Formula, Symmetry, Case, Theory, Specific surface energy [J m-2]
cobalt titanium silicide (Co2TiSi), Fm-3m, (211) facet, DFT (r2SCAN), 2.79